Computed values

Fm-3m Rh(111) on R3m MoS2(0001)
functional: r²SCAN+rVV10 with HSE06 band edges
remark: this method failed a lab check: a barrier's change between two metals on one substrate
electron barrier: 0.644 eV
hole barrier: 0.767 eV

Cr3Si on CdS(10-10)
functional: r²SCAN with HSE06 band edges
remark: this method failed a lab check: a barrier's change between two contacts on one III–V crystal; this method failed a lab check: a barrier's change between two nitrides or other such compounds on Si or Ge
electron barrier: 0.148 eV
hole barrier: 2.02 eV

SrGa₄(103)/silver zinc tin sulfide (103) interface
functional: r²SCAN+rVV10 with HSE06 band edges
remark: this method failed a lab check: a barrier's change between two metals on one substrate
electron barrier: -0.0519 eV
hole barrier: 1.38 eV

magnesium(0001)/hexagonal gallium nitride (112̄0) interface, coincidence cell 4
functional: r²SCAN+rVV10 with HSE06 band edges
remark: this method failed a lab check: a barrier's change between two metals on one substrate
electron barrier: 1.34 eV
hole barrier: 1.86 eV
experiment: Mg on GaN: Schottky barrier for electrons 0.77 eV (ion sputtered and annealed surface, XPS), Schottky barrier for holes 1.92 eV (p-type, ion sputtered and annealed, XPS)

molybdenum diboride (101̄1)/gallium antimonide (110) interface
functional: r²SCAN+rVV10 with HSE06 band edges
remark: this method failed a lab check: a barrier's change between two metals on one substrate
electron barrier: 0.247 eV
hole barrier: 0.368 eV

Co(0001) on SrO(110) (rock salt structure)
functional: r²SCAN+rVV10 with HSE06 band edges
electron barrier: 1.53 eV

niobium(110)/t-ZrO₂(001) interface, coincidence cell 3
functional: r²SCAN+rVV10 with HSE06 band edges
remark: this method failed a lab check: a barrier's change between two metals on one substrate
electron barrier: 1.02 eV
hole barrier: 4.67 eV

titanium nitride (100)/sodium bromide (100) interface, coincidence cell 2
functional: r²SCAN+rVV10 with HSE06 band edges
remark: this method failed a lab check: a barrier's change between two metals on one substrate
electron barrier: 1.06 eV
hole barrier: 4.28 eV

YPt₃(100)/BeO₂H₂(001) interface
functional: r²SCAN+rVV10 with HSE06 band edges
remark: this method failed a lab check: a barrier's change between two metals on one substrate
electron barrier: 2.42 eV
hole barrier: 5.18 eV

palladium monosilicide–cadmium selenide (0001) interface
functional: r²SCAN with HSE06 band edges
remark: this method failed a lab check: a barrier's change between two contacts on one III–V crystal; this method failed a lab check: a barrier's change between two nitrides or other such compounds on Si or Ge
electron barrier: -0.120 eV
hole barrier: 1.53 eV

monolayer titanium trisulfide on a niobium(110) electrode
functional: r²SCAN+rVV10 with HSE06 band edges
remark: the sheet didn't stay whole; this method failed a lab check: a barrier's change between two contacts, against spectra
electron barrier: -0.0280 eV
hole barrier: 1.14 eV

titanium aluminum carbide 312 (0001)/indium antimonide (111)A interface
functional: r²SCAN+rVV10 with HSE06 band edges
remark: this method failed a lab check: a barrier's change between two metals on one substrate
electron barrier: 0.311 eV
hole barrier: -0.222 eV